HgZn4S3Se2 in I-4m2 by DFT (r2SCAN) -> me* 0.14 mₑ
MgCd2Zn2O5 in C2221 by DFT (PBEsol) -> me* 0.12 mₑ
GaAl7P2As6 in Pm, no. 6, under biaxial strain of -1% in the (100) plane by DFT (r2SCAN) -> me* 0.33 mₑ
C4H6N4O3S2 in P-1, no. 2, pressure: 2 GPa by N12 -> me* 2.73 mₑ
Ca3Nb2O8 in R-3m, no. 166 by DFT (PBEsol) -> me* 0.46 mₑ
CaNb2O6 in Pbcn, no. 60 by DFT (r2SCAN) (remark: doubtful) -> me* 5.88 mₑ
Cd2Zn5S7 in R3m, no. 160 by DFT-LDA -> me* 0.16 mₑ
CuCN in P6mm, no. 183, constrained to the AuCN lattice by PBEsol+D3(BJ) (remark: doubtful: it relaxed to a cell whose proportions differ from the given one's by over 8%) -> me* 0.34 mₑ
CaTl2I4 in C2/m, no. 12 by HSEsol -> me* 0.41 mₑ
C18H12P4 in P-1, at 3 GPa by DFT-LDA -> me* 0.46 mₑ
Na2ZnSnSe4 in I-42m, no. 121, pressure: 1 GPa by hybrid DFT (HSE06) (remark: doubtful: two programs disagree under PBEsol) -> me* 0.21 mₑ
ScB4P5 in I-4, no. 82 by hybrid DFT (HSE06) -> me* 0.59 mₑ
Al2PSb in I-42d, no. 122, -2.4% [100] uniaxial strain by GLLB-SC -> me* 0.34 mₑ
Ca2Y2O4IBr in P4mm, no. 99 by DFT (PBEsol) -> me* 0.46 mₑ
C16H48Ge4Tl2P2 in P-1, no. 2 by r²SCAN+D3(BJ) (remark: doubtful: the cell isn't fully relaxed) -> me* 0.56 mₑ
AgCdGaTe3 in Cm, Cm order with 57% unlike pairs by DFT (r2SCAN) (remark: doubtful: the gap is so narrow that the bands may be inverted) -> me* 0.06 mₑ